DFT results

Q: What does DFT-LDA give for B1 zinc polonide (remark: doubtful: it includes the strain energy of another functional's geometry)?
A: The energy difference ΔE with respect to the zincblende phase is 165.1 meV atom⁻¹.

Q: What does DD-RSH-CAM give for C6H14N4O4Te2 (space group P-1)?
A: The calculated smallest direct gap is 4.290 eV.

Task: estimate the DFT (PBEsol) result for CsTlIn2Cl4 (space group P2/m) (on the lattice of RbTlIn2Cl4).
Answer: mean distance to the closest neighbouring atom 3.130 Å and average of the 6 shortest interatomic distances from the Cs site 3.278 Å

Task: estimate the LDA (VWN) result for SrCaFePbO6 (space group F-43m).
Answer: mean density of states in a window of roughly ±0.2 eV centred on EF 0.456 states/eV per atom, spin polarisation in the vicinity of the Fermi level -78.19 % and maximum spin magnetic moment on a single atom 2.671 μ_B

Task: estimate the PET-MAD-S 1.6 (machine-learned potential) result for B19 MoRh (space group Pmma) (-1.2% [100] uniaxial strain).
Answer: average volume per atom 14.4 A^3/atom

Task: estimate the HSE06 hybrid DFT result for Pt2Pd3Si4 (space group P3m1) (10 GPa).
Answer: average volume per atom 14.9 A^3/atom

Task: estimate the HSE06 hybrid DFT result for beta-tungsten(VI) oxide (space group Pbcn) (ε = +3.6% along [001], all other strain components zero).
Answer: calculated electronic band gap 2.85 eV
Experimentally, unstrained WO3 (P21/c) has a band gap of 2.7 eV.

Q: What does PET-MAD-S 1.6 (machine-learned potential) give for NaBa2O6At (space group Fm-3m) (-2.4% uniaxial strain along [001])?
A: The average volume per atom is 15.1 A^3/atom.

Task: estimate the optB88-vdW result for V5CrRu4 (space group P4/mmm).
Answer: mean density of states in a window of roughly ±0.2 eV centred on EF 1.292 states/eV per atom

Q: What does v2-sregTM give for Mg3IrO6 (space group R-3) (remark: doubtful: a missing or small moment may come from starting with too little spin, or none)?
A: The mean density of states in a window of roughly ±0.4 eV centred on EF is 0.623 states/eV per atom.

Task: estimate the DFT (PBEsol) result for BiTeS (space group C2/m) (under biaxial strain of +2% in the (001) plane, other dimensions fixed).
Answer: energy relative to the unstrained structure 4.962 meV atom⁻¹ and average in-plane stress (tensile positive) 1.303 GPa

Q: What does PBEsol+DMFT give for Ir7Ni2 (space group P-31m)?
A: The largest screened d-shell local moment in the paramagnetic phase is 0.147 μ_B, the largest unscreened (instantaneous) d-shell local moment is 1.071 μ_B and the mass enhancement factor is 1.158.

Q: What does HSE06 hybrid DFT give for ZrVNbSb (space group I4/mmm)?
A: The average volume per atom is 18.5 A^3/atom.

Q: What does AM05 give for ScMnGe (space group Pnma)?
A: The mean density of states in a window of roughly ±0.4 eV centred on EF is 0.823 states/eV per atom and the maximum spin magnetic moment on a single atom is 2.355 μ_B.

Q: What does LMBJ give for Y3GaO6 (space group Cmc2_1) (+2% equibiaxial strain in (001)) (remark: doubtful)?
A: The harmonic mean of the directional hole effective masses is 2.048 m_e.

Task: estimate the SevenNet-0 (machine-learned potential) result for Pd4PtNi5 (space group C2/m).
Answer: average volume per atom 13.3 A^3/atom

Q: What does r2SCAN meta-GGA give for MnCo2Sn (space group Fm-3m)?
A: The lattice parameter along the a axis is 5.957 Å, the density is 9.161 g cm⁻³ and the mean distance to the closest neighbouring atom is 2.579 Å.
As measured, MnCo2Sn (Fm-3m) has a = 6 Å (L2_1 Heusler, bulk).

Q: What does rVV10 give for Pd3V2S8 (space group P-3m1)?
A: The calculated electronic band gap is 0.83 eV.

Q: What does MS0 give for dimanganese nitride (Mn2N) (space group Pnnm) (-1% equibiaxial strain in (001))?
A: The calculated electronic band gap is 0.00 eV.

Task: estimate the rMS-RPBEl result for Mn3P (space group P6322) (remark: not the ground state; doubtful: the cells may be in different spin or electronic states, so their differences needn't come from the stated change).
Answer: net magnetization 1.57 Bohr magnetons per atom

Task: estimate the PET-MAD-S 1.6 (machine-learned potential) result for La6PAs5 (space group C2/m).
Answer: average volume per atom 28.8 A^3/atom

Task: estimate the optPBE-vdW result for Ba4SnGeBi4 (space group Cm) (+1.2% biaxial strain in the (010) plane).
Answer: energy relative to the unstrained structure 1.394 meV atom⁻¹ and average in-plane stress (tensile positive) 0.530 GPa

Task: estimate the r2SCAN meta-GGA result for Y3Ru2Zn4 (space group C2/m) (+2% equibiaxial strain in (001)).
Answer: average volume per atom 19.8 A^3/atom

Task: estimate the r2SCAN meta-GGA result for CsLuCl2Br2 (space group R3m) (2 GPa).
Answer: average volume per atom 31.5 A^3/atom